Calculated properties

Formula  Case  Method  Remark  Lower bound on log₁₀(r_NiSi(010)/r_SiO2) at 150 °C  Lower bound on log₁₀(r_NiSi(010)/r_SiO2) at 250 °C  Lower bound on log₁₀(r_NiSi(010)/r_SiO2) at 350 °C  Upper limit of the base-10 logarithm of the uptake rate on NiSi(010) relative to SiO2 at 150 °C  Upper limit of the base-10 logarithm of the uptake rate on NiSi(010) relative to SiO2 at 250 °C  Upper limit of the base-10 logarithm of the uptake rate on NiSi(010) relative to SiO2 at 350 °C
bare NiSi(010), in the setting Pnma, whose b is the shortest axis versus amorphous SiO2 with 4.1 OH per nm²  initial uptake of RuO4 with no inhibitor, precursor at 10 Pa  transition-state theory on rev-vdW-DF2//r2SCAN+rVV10 (no better than guessing on published processes)  this method missed its lab check on sticking probabilities; first steps on ideal surfaces, not a film's selectivity; one patch of a glass that a learned potential made; the limits are for a further step that takes 1 s or no time; the slab has a lower form; this approach missed its lab check on selectivity; uptake on NiSi(010) may be too high  12.2  10.7  9.6  24.7  23.1  21.9